Within r2SCAN, monoclinic Al$_3$Ag$_5$Mg$_2$ [C2/m, #12] is found to have an interband ε2 (0.5 eV) of 62, an interband ε2 (0.75 eV) of 56, an interband ε2 (1 eV) of 38, an interband ε2 (1.25 eV) of 30, an interband ε2 (1.5 eV) of 29 and an interband ε2 (2 eV) of 24.
monoclinic ordered In$_{0.5}$Al$_{0.5}$ [P2$_1$/m, #11] was studied in r2SCAN, where its interband ε2 (3 eV) equals 3.6 and its interband ε2 (5 eV) equals 0.89.
monoclinic ordered NiTe$_{1.5}$Se$_{0.5}$ [C2/m, #12] was studied in r2SCAN+rVV10, where its interband ε2 (3 eV) equals 8.0 and its interband ε2 (5 eV) equals 4.4.
Within r2SCAN, monoclinic InAu$_8$Cu$_2$ [C2/m, #12] is found to have an interband ε2 (0.5 eV) of 101, an interband ε2 (0.75 eV) of 35, an interband ε2 (1 eV) of 17, an interband ε2 (1.25 eV) of 11, an interband ε2 (1.5 eV) of 6.0 and an interband ε2 (2 eV) of 5.4.
tetragonal ScBaP [P4/nmm, #129] was studied in r2SCAN+rVV10, where its interband ε2 (0.5 eV) equals 30, its interband ε2 (0.75 eV) equals 21, its interband ε2 (1 eV) equals 13, its interband ε2 (1.25 eV) equals 8.3, its interband ε2 (1.5 eV) equals 6.6 and its interband ε2 (2 eV) equals 4.5.
tetragonal PtPdNiFe [I-4m2, #119] was studied in r2SCAN, where its interband ε2 (3 eV) equals 14 and its interband ε2 (5 eV) equals 5.8.
Within r2SCAN, orthorhombic Ga$_2$ZnRh [Cmcm, #63] is found to have an interband ε2 (3 eV) of 17 and an interband ε2 (5 eV) of 11.
Within r2SCAN, hexagonal Pt$_3$Mg$_2$Ge [P6$_3$/mmc, #194] is found to have an interband ε2 (0.5 eV) of 41, an interband ε2 (0.75 eV) of 34, an interband ε2 (1 eV) of 34, an interband ε2 (1.25 eV) of 31, an interband ε2 (1.5 eV) of 32 and an interband ε2 (2 eV) of 18.
Within r2SCAN, Ti2CoZn2 [I4/mmm] is found to have an interband ε2 (3 eV) of 19 and an interband ε2 (5 eV) of 8.8.
Mg2Ir5ZnP2 [P4/mbm] was studied in r2SCAN, where its interband ε2 (0.5 eV) equals 94, its interband ε2 (0.75 eV) equals 49, its interband ε2 (1 eV) equals 27, its interband ε2 (1.25 eV) equals 27, its interband ε2 (1.5 eV) equals 19 and its interband ε2 (2 eV) equals 15.
Within r2SCAN, orthorhombic InMg$_2$ [Pnma, #62] is found to have an interband ε2 (3 eV) of 5.7 and an interband ε2 (5 eV) of 1.0.
Within r2SCAN, orthorhombic AlInZrMg [Pmmm, #47] is found to have an interband ε2 (3 eV) of 15 and an interband ε2 (5 eV) of 13.
rhombohedral InAgSe$_2$ [R3m, #160] was studied in r2SCAN+rVV10, where its interband ε2 (3 eV) equals 4.1 and its interband ε2 (5 eV) equals 8.7.
Sc3TiNb3N8 [R-3m] was studied in r2SCAN, where its interband ε2 (3 eV) equals 8.6 and its interband ε2 (5 eV) equals 5.5.
Within r2SCAN, cubic HgNi [Pm-3m, #221] is found to have an interband ε2 (3 eV) of 21 and an interband ε2 (5 eV) of 11.
orthorhombic CdPdCa [Pnma, #62] was studied in r2SCAN, where its interband ε2 (0.5 eV) equals 70, its interband ε2 (0.75 eV) equals 52, its interband ε2 (1 eV) equals 28, its interband ε2 (1.25 eV) equals 18, its interband ε2 (1.5 eV) equals 17 and its interband ε2 (2 eV) equals 13.
orthorhombic In$_5$AuPd$_6$ [Immm, #71] was studied in r2SCAN, where its interband ε2 (3 eV) equals 8.7 and its interband ε2 (5 eV) equals 6.8.
rhombohedral Bi$_2$AgTeS$_3$ [R-3m, #166] was studied in r2SCAN+rVV10, where its interband ε2 (0.5 eV) equals 22, its interband ε2 (0.75 eV) equals 9.2, its interband ε2 (1 eV) equals 4.2, its interband ε2 (1.25 eV) equals 4.8, its interband ε2 (1.5 eV) equals 3.9 and its interband ε2 (2 eV) equals 4.1.
Within r2SCAN, tetragonal ordered Ta$_{1.5}$Nb$_{0.5}$Fe [P4/mmm, #123] is found to have an interband ε2 (3 eV) of 19 and an interband ε2 (5 eV) of 14.
hexagonal Sn$_2$Zn$_2$ScY [P6$_3$/mmc, #194] was studied in r2SCAN, where its interband ε2 (3 eV) equals 14 and its interband ε2 (5 eV) equals 9.7.
Within r2SCAN, tetragonal Pd$_8$Sb [I4/mmm, #139] is found to have an interband ε2 (3 eV) of 9.8 and an interband ε2 (5 eV) of 5.2.
tetragonal Ni$_6$SrAs$_2$ [P4/mmm, #123] was studied in r2SCAN, where its interband ε2 (0.5 eV) equals 75, its interband ε2 (0.75 eV) equals 51, its interband ε2 (1 eV) equals 35, its interband ε2 (1.25 eV) equals 27, its interband ε2 (1.5 eV) equals 22 and its interband ε2 (2 eV) equals 14.
Within r2SCAN, Mg5Ir6Sn [Cmmm] is found to have an interband ε2 (0.5 eV) of 38, an interband ε2 (0.75 eV) of 10, an interband ε2 (1 eV) of 4.8, an interband ε2 (1.25 eV) of 4.2, an interband ε2 (1.5 eV) of 5.8 and an interband ε2 (2 eV) of 13.
Within r2SCAN, monoclinic AuPd$_5$Zr$_6$ [C2/m, #12] is found to have an interband ε2 (0.5 eV) of 91, an interband ε2 (0.75 eV) of 62, an interband ε2 (1 eV) of 45, an interband ε2 (1.25 eV) of 29, an interband ε2 (1.5 eV) of 20 and an interband ε2 (2 eV) of 12.
hexagonal Cu$_2$Ni$_3$La [P6/mmm, #191] was studied in r2SCAN, where its interband ε2 (0.5 eV) equals 32, its interband ε2 (0.75 eV) equals 54, its interband ε2 (1 eV) equals 47, its interband ε2 (1.25 eV) equals 37, its interband ε2 (1.5 eV) equals 33 and its interband ε2 (2 eV) equals 20.
Ta3AlC [Cmcm] was studied in r2SCAN, where its interband ε2 (3 eV) equals 15 and its interband ε2 (5 eV) equals 9.7.
Within r2SCAN, orthorhombic Zn$_4$RhCa [Pmma, #51] is found to have an interband ε2 (3 eV) of 10 and an interband ε2 (5 eV) of 4.4.
Mg8In3Bi2 [Cmmm] was studied in r2SCAN, where its interband ε2 (3 eV) equals 16 and its interband ε2 (5 eV) equals 3.0.
HoRu2Si2 [I4/mmm] was studied in r2SCAN, where its interband ε2 (3 eV) equals 10 and its interband ε2 (5 eV) equals 8.7.
Within r2SCAN, tetragonal Cu$_4$PdNi [P4/mmm, #123] is found to have an interband ε2 (0.5 eV) of 40, an interband ε2 (0.75 eV) of 39, an interband ε2 (1 eV) of 33, an interband ε2 (1.25 eV) of 30, an interband ε2 (1.5 eV) of 26 and an interband ε2 (2 eV) of 18.
Within r2SCAN, orthorhombic Al$_7$Th$_2$ [Pbam, #55] is found to have an interband ε2 (3 eV) of 14 and an interband ε2 (5 eV) of 7.7.
hexagonal InAuTm [P-62m, #189] was studied in r2SCAN, where its interband ε2 (3 eV) equals 17 and its interband ε2 (5 eV) equals 5.6.